Simulation summary

Q: What does GGA-PBEsol give for Nb2GaC MAX phase (space group P6_3/mmc)?
A: The lattice parameter a is 3.119 Å and the lattice parameter c is 13.46 Å.
When it is measured, a = 3.131 Å (Cr2AlC type).